Simulation summary

PBEsol on HSE06 geometries gives Hf on Al's site next to Si on Al's site in alpha-Al2O3 (R-3c) (charge -1, spin 1/2, about C3 symmetry, nucleus: Al with 6 O at 1.78 to 1.99 Å, 3.0 Å from the atom with the most spin, mean of 3 alike) (remark: this charge is never the stable one; the isotropic part lacks core polarization) a ²⁷Al isotropic hyperfine coupling constant of 16.3 MHz and a ²⁷Al anisotropic hyperfine constant b (A∥ = a + 2b) of 0.69 MHz.

r²SCAN on HSE06 geometries predicts that Ti on Al's site next to Y on Al's site in wurtzite AlN (P63mc) (charge 0, spin 1/2, about Cs symmetry, nucleus: Al with 4 N at 1.84 to 1.91 Å, 3.22 Å from the atom with the most spin, mean of 2 alike) (remark: the isotropic part lacks core polarization) has a ²⁷Al isotropic hyperfine coupling constant of 3.14 MHz and a ²⁷Al anisotropic hyperfine constant b (A∥ = a + 2b) of 0.71 MHz.